First-principles data

Sr-Au compound SrAu4 (I4/mmm, No. 139) by r²SCAN => field gradient Vzz (Au) -18.2 ×10²¹ V/m², field gradient's asymmetry (Au) 0.20
strontium calcium chromium oxide SrCaCr2O8 (I-4m2, No. 119), 300 K by r²SCAN => lattice thermal conductivity (a) 2.6 W/(m K), lattice thermal conductivity (b) 2.6 W/(m K), lattice thermal conductivity (c) 3.9 W/(m K)
K2LiBO3 (C2, No. 5) by r²SCAN => rms displacement at 298 K (B, a) 0.096 Å, rms displacement at 298 K (B, b) 0.103 Å, rms displacement at 298 K (B, c) 0.107 Å, rms displacement at 298 K (O, a) 0.124 Å, rms displacement at 298 K (O, b) 0.117 Å, rms displacement at 298 K (O, c) 0.124 Å
ScRhIrSn (I-4m2) by r²SCAN => field gradient Vzz (Rh) 1.10 ×10²¹ V/m²
LiHo3Ge2O8F2 (C2/c, No. 15), Al_Ge center, Δμ at the growth limit of lowest defect ΔH_f by r²SCAN with HSE06 band edges => formation energy with Fermi level in mid gap 0.42 eV
nickel gold antimonide NiAuSb2 (P-3m1, No. 164) by r²SCAN => field gradient Vzz (Au) -16.0 ×10²¹ V/m², field gradient's asymmetry (Au) 0.00
Mg-Au-Zn compound Mg3Au2Zn3 (Cmcm, No. 63) by r²SCAN => field gradient Vzz (Au) -15.1 ×10²¹ V/m², field gradient's asymmetry (Au) 0.99, quadrupole coupling size (Au) 200 MHz, highest NQR line (Au) 115 MHz
3C-SiC(001) covered by ScIn3 by r²SCAN => interface energy 1.58 J/m²
amorphous Si3N4, Co on Si's site, mean over sites, Fermi level at the valence band's top, against fcc Co and Si by r²SCAN (remark: the same calculation in HSE06 failed its lab check in oxides; a learned potential made the glass) => formation energy (charge 0) 4.69 eV, formation energy (charge -1) 5.04 eV, formation energy (charge -2) 6.51 eV, formation energy (charge -3) 9.68 eV
lanthanum yttrium cobalt boride LaYCo8B2 (P6/mmm, No. 191) by r²SCAN => states at the Fermi level per eV per atom of its element (La 5d) 0.29, states at the Fermi level per eV per atom of its element (La 4f) 0.058, states at the Fermi level per eV per atom of its element (Y 4d) 0.17, states at the Fermi level per eV per atom of its element (Co 3d) 0.57, states at the Fermi level per eV per atom of its element (B 2p) 0.18
Fe-Pd-Au compound FePd14Au (Amm2, No. 38) by r²SCAN with spin–orbit coupling => orbital moments (spins along b, Fe) 0.076 μB, orbital moments (spins along c, Fe) 0.057 μB
10H-ZnS (P63mc) by r²SCAN => hole Frohlich coupling 1.17, hole polaron binding 51 meV, hole polaron mass 1.5 m_e
Fe-Co compound Fe7Co2 (P-3m1, No. 164) by r²SCAN with spin–orbit coupling => magnetic anisotropy constant 0.22 MJ/m³, magnetic anisotropy energy 0.016 meV per magnetic atom
VCoGa2 (P4/mmm) by r²SCAN (remark: The state that began with all its spins parallel has moments of quite other sizes and reversed spins on V, and lies 8.3 meV per spin above this order in r2SCAN, which is far less than spins in those directions do in the model. So its spins don't follow the model, and none of these values can be relied on) => Curie Weiss temperature -120 K
MoPt2Ge2Si (Pmc21, No. 26) by r²SCAN => field gradient's asymmetry (Si) 0.14
a-Sb17Se83 by r²SCAN+rVV10 (remark: this method failed its lab check; its conductivities tend to be low) => Allen-Feldman thermal conductivity at 300 K 0.124 W/(m K)
thulium gold germanide TmAuGe (P63mc, No. 186), Au-197 Moessbauer spectrometry by r²SCAN => quadrupole splitting (Au) 1.28 mm/s, field gradient Vzz (Au) 12.1 ×10²¹ V/m², field gradient's asymmetry (Au) 0.00
Ba-Sn compound Ba2Sn (Pnma, No. 62), Sn_i center by r²SCAN with HSE06 band edges (remark: further charges may be stable) => unpaired electrons (charge 0) 2
amorphous Ca0.9Hf0.1O1.1/4H-SiC by r²SCAN (remark: a learned potential made the glass) => insulator density 3.602 g/cm³, insulator's optical permittivity 3.366
magnesium oxide MgO, Cu_i center by r²SCAN with HSE06 band edges (remark: further charges may be stable) => emission width at 300 K (electron capture at charge +2) 0.76 eV
Mg3TeO6 (R-3, No. 148), Mn_Mg center, Δμ at the growth limit of lowest defect ΔH_f by r²SCAN with HSE06 band edges => formation energy with Fermi level at valence band top (charge 0) 0.75 eV
rubidium gadolinium cadmium telluride RbGdCdTe3 (Cmcm, No. 63) by r²SCAN+rVV10 => mean spins with what they induce (Gd) 7 μB
rubidium bismuth fluoride Rb3BiF7 (Cm, No. 8) by r²SCAN => electrons per atom (filled shells, Rb 4p) 6.0, band centre from the valence band top (filled shells, Rb 4p) -8.74 eV, electrons per atom (filled shells, Bi 6s) 1.5, band centre from the valence band top (filled shells, Bi 6s) -8.07 eV, electrons per atom (filled shells, Bi 6p) 0.9, band centre from the valence band top (filled shells, Bi 6p) -4.58 eV
Ba-Ag-Au compound Ba4AgAu (P4/mmm, No. 123) by r²SCAN => field gradient Vzz (Au) 8.15 ×10²¹ V/m², field gradient's asymmetry (Au) 0.00, quadrupole coupling size (Au) 108 MHz, highest NQR line (Au) 53.9 MHz
Pd-Au-Sn compound Pd8AuSn6 (R-3, No. 148), Au-197 Moessbauer spectrometry by r²SCAN => quadrupole splitting (Au) 1.86 mm/s, field gradient Vzz (Au) 17.6 ×10²¹ V/m², field gradient's asymmetry (Au) 0.00
Be2GeSiN4 (I-4) by r²SCAN (remark: signs depend on the cell's orientation) => Pockels coefficient (r51) 0.10 pm/V, Pockels coefficient (r63) 0.09 pm/V, Pockels coefficient (r13) 0.05 pm/V, Pockels coefficient (r41) 0.00 pm/V
CaAl2O4 (P21/c), holes by HSE06 with spin–orbit coupling (remark: The holes are so heavy that they may hop rather than move in bands, which the calculation assumes) => highest power factor over relaxation time (600 K) 2.9 ×10¹⁰ W/(m K² s), highest power factor over relaxation time (900 K) 3.8 ×10¹⁰ W/(m K² s)
GeBi2Te4 on PtS2 by r²SCAN+rVV10 => interface dipole -0.201 eV
Zr-Fe-Pt compound Zr6Fe2Pt (Immm, No. 71) by r²SCAN => Curie Weiss temperature 186 K
SbTe (Imm2, No. 44) by r²SCAN+rVV10 => formation energy -0.03 eV per atom
Sc-Mg-Pt compound Sc3MgPt4 (P4/mmm, No. 123) by r²SCAN => field gradient Vzz (Pt) 3.97 ×10²¹ V/m², field gradient's asymmetry (Pt) 0.70
PtSi3As2 (P1, No. 1) by r²SCAN => rms displacement along one axis at 0 K (Pt) 0.028 Å, rms displacement along one axis at 0 K (Si) 0.046 Å, rms displacement along one axis at 0 K (As) 0.037 Å